Q: What does PySCF (PBE-D3) give for CH3SH on a Ge–Ge dimer of Ge(100) at +3% strain?
A: The binding energy for molecular adsorption is 0.894 eV, the hydrogen transfer barrier ΔE‡ is 0.0365 eV, the binding energy for dissociative adsorption is 2.08 eV and the energy release on dissociation of the adsorbed molecule is 1.18 eV.

Q: What does CCSD(T) embedded in MP2 give for CH₃SH/Ge(100) (Sn–Ge dimer site, strain ε = −1%)?
A: The binding energy for molecular adsorption is 0.697 eV, the hydrogen transfer barrier ΔE‡ is 0.458 eV, the binding energy for dissociative adsorption is 2.01 eV and the energy release on dissociation of the adsorbed molecule is 1.31 eV.